| Formula | Symmetry | System | Method | Remark | Result |
|---|---|---|---|---|---|
| tetragonal Si$_2$CGe | P-4m2, #115 | uniaxial strain ε = +1% along [110] | r2SCAN | - | strain energy 0.895 meV/atom; longitudinal stress in uniaxial tension (+) or compression (−) 1.995 GPa |
| B2 cesium chloride | - | biaxial ε$_∥$ = -0.75%, (111) plane | PET-MAD-S 1.6 (machine-learned potential) | - | strain energy 0.642 meV/atom; ⟨σ$_∥$⟩ (tension positive) -0.355 GPa |
| rhombohedral ordered Sb$_2$Se$_{0.5}$Te$_{2.5}$ | R-3m, #166 | biaxial ε$_∥$ = -1.5%, (001) plane | PET-OMat-S+D3(BJ) (machine-learned potential) | - | strain energy 0.794 meV/atom; ⟨σ$_∥$⟩ (tension positive) -0.445 GPa |
| cubic GeBr$_4$ (germanium(IV) bromide) | P-43m, #215 | biaxial ε$_∥$ = +4.5%, (001) plane | SevenNet-0+D3(BJ) (machine-learned potential) | - | strain energy 3.838 meV/atom; ⟨σ$_∥$⟩ (tension positive) 0.359 GPa |
| cubic BaTiO3 | Pm-3m | +1% uniaxial strain along [110] | PET-OMAD-S+D3(BJ) (machine-learned potential) | - | strain energy 1.124 meV/atom; longitudinal stress in uniaxial tension (+) or compression (−) 2.906 GPa |
| MnP-type PtGe | Pnma | +1.5% biaxial strain in the (001) plane | PET-OMat-S (machine-learned potential) | - | strain energy 4.488 meV/atom; ⟨σ$_∥$⟩ (tension positive) 2.756 GPa |
| rock-salt sodium iodide | - | biaxial ε$_∥$ = +2.4%, (001) plane | LDA | - | strain energy 5.272 meV/atom; ⟨σ$_∥$⟩ (tension positive) 1.072 GPa |
| trigonal YSc$_2$N$_3$ | P-3m1, #164 | uniaxial strain ε = -0.8% along [1-100] | PBE | - | strain energy 0.866 meV/atom; longitudinal stress in uniaxial tension (+) or compression (−) -2.598 GPa |
| rhombohedral Mg$_2$AsCl | R3m, #160 | biaxial ε$_∥$ = -1.5%, (0001) plane | LAK | - | strain energy 3.867 meV/atom; ⟨σ$_∥$⟩ (tension positive) -1.532 GPa |
| O3-sodium chromite | - | uniaxial strain ε = -2% along [1-100] | MACE-MPA-0+D3(BJ) (machine-learned potential) | not the ground state | strain energy 3.180 meV/atom; longitudinal stress in uniaxial tension (+) or compression (−) -4.800 GPa |
| rhombohedral MgZn$_6$O$_7$ | R3m, #160 | biaxial ε$_∥$ = +2%, (0001) plane | SevenNet-0+D3(BJ) (machine-learned potential) | - | strain energy 6.844 meV/atom; ⟨σ$_∥$⟩ (tension positive) 4.473 GPa |
| trigonal InScAl$_2$N$_4$ | P3m1, #156 | +2% equibiaxial strain in (10-10), other strain components zero | HSE06 | doubtful: it includes the strain energy of another functional's geometry | strain energy 25.91 meV/atom |
| Sr2ZrTiO6 | I4/m | +1% uniaxial strain along [001], other dimensions held | PET-MAD-S 1.6 (machine-learned potential) | - | strain energy 1.235 meV/atom; longitudinal stress in uniaxial tension (+) or compression (−) 3.081 GPa |
| tetragonal Mn$_2$FeCo | P4/mmm, #123 | uniaxial strain ε = +2% along [001] | SCAN | doubtful: it includes the strain energy of another functional's geometry | strain energy -0.786 meV/atom |
| monoclinic TaNb$_3$VN$_5$ | Cm, #8 | biaxial ε$_∥$ = -2.4%, (001) plane | PET-OMat-S (machine-learned potential) | - | strain energy 27.49 meV/atom; ⟨σ$_∥$⟩ (tension positive) -17.89 GPa |
| rhombohedral ScGaAl$_2$O$_6$ | R3, #146 | biaxial ε$_∥$ = +1.2%, (10-10) plane | LDA | - | strain energy 3.044 meV/atom; ⟨σ$_∥$⟩ (tension positive) 4.635 GPa |
| YSi2TaO8 | I-4m2 | +4.5% shear strain between [001] and [110] | PBEsol | - | strain energy 6.533 meV/atom; σ$_{shear}$ 4.248 GPa |
| Fe3NiN | Pm-3m | +0.75% uniaxial strain along [110] | LDA | doubtful: it includes the strain energy of another functional's geometry | strain energy 2.951 meV/atom |
| cubic barium tin oxide | Pm-3m, #221 | +2% equibiaxial strain in (111), other strain components zero | PET-OMAD-S (machine-learned potential) | - | strain energy 11.65 meV/atom; ⟨σ$_∥$⟩ (tension positive) 6.330 GPa |
| trigonal HfSnSe$_4$ | P-3m1, #164 | biaxial ε$_∥$ = +0.8%, (0001) plane | MACE-MPA-0+D3(BJ) (machine-learned potential) | - | strain energy 1.266 meV/atom; ⟨σ$_∥$⟩ (tension positive) 0.981 GPa |
| orthorhombic H$_2$Mg$_2$SiO$_5$ | Imm2, #44 | biaxial ε$_∥$ = -1%, (001) plane | MACE-MPA-0+D3(BJ) (machine-learned potential) | - | strain energy 1.071 meV/atom; ⟨σ$_∥$⟩ (tension positive) -1.481 GPa |
| Bi2Te2S | - | sheet, +2% biaxial strain in its plane | PBE | - | strain energy 5.527 meV/atom; avg. in-plane σ$_{2D}$ (tension > 0) 1.499 N/m |
| InSe (indium monoselenide) | - | atomically thin sheet, under an in-plane biaxial strain of -0.5% | CHGNet 0.3.0 (machine-learned potential) | - | strain energy 0.210 meV/atom; avg. in-plane σ$_{2D}$ (tension > 0) -0.190 N/m |
| rhombohedral ZnGeN$_2$ (zinc germanium nitride) | R3m, #160 | uniaxial strain ε = -2% along [0001] | PET-OMAD-S+D3(BJ) (machine-learned potential) | - | strain energy 4.131 meV/atom; longitudinal stress in uniaxial tension (+) or compression (−) -5.755 GPa |
| Ti6GaBSb | P-6 | +0.5% uniaxial strain along [0001] | MACE-MPA-0 (machine-learned potential) | - | strain energy 0.141 meV/atom; longitudinal stress in uniaxial tension (+) or compression (−) 0.547 GPa |
| hexagonal AlBNP | P-6m2, #187 | uniaxial strain ε = -1.5% along [11-20] | PET-MAD-S 1.6+D3(BJ) (machine-learned potential) | - | strain energy 4.164 meV/atom; longitudinal stress in uniaxial tension (+) or compression (−) -6.190 GPa |
| Y2CdP2Br2 | R3m | +1.5% biaxial strain in the (0001) plane | r2SCAN | - | strain energy 3.478 meV/atom; ⟨σ$_∥$⟩ (tension positive) 1.309 GPa |
| tetragonal Ag$_2$ZnSnS$_4$ (silver zinc tin sulfide) | I-42m, #121 | +1.5% equibiaxial strain in (110), other strain components zero | optB88-vdW | - | strain energy 4.411 meV/atom; ⟨σ$_∥$⟩ (tension positive) 1.867 GPa |
| trigonal Cu$_4$InGa$_3$O$_8$ | P-3m1, #164 | biaxial ε$_∥$ = -2%, (10-10) plane | SevenNet-l3i5 (machine-learned potential) | - | strain energy 10.05 meV/atom; ⟨σ$_∥$⟩ (tension positive) -6.825 GPa |
| hexagonal LiBaBi | P-62m, #189 | uniaxial strain ε = +2% along [0001] | PBE | - | strain energy 1.686 meV/atom; longitudinal stress in uniaxial tension (+) or compression (−) 0.842 GPa |
| rhombohedral CuAlTi$_2$O$_6$ | R3, #146 | -3% strain along [1-100], no Poisson relaxation | MACE-MPA-0+D3(BJ) (machine-learned potential) | - | strain energy 10.08 meV/atom; longitudinal stress in uniaxial tension (+) or compression (−) -11.06 GPa |
| cubic dititanium carbide | - | biaxial ε$_∥$ = -0.5%, (001) plane | PET-OMat-S (machine-learned potential) | - | strain energy 0.283 meV/atom; ⟨σ$_∥$⟩ (tension positive) -0.663 GPa |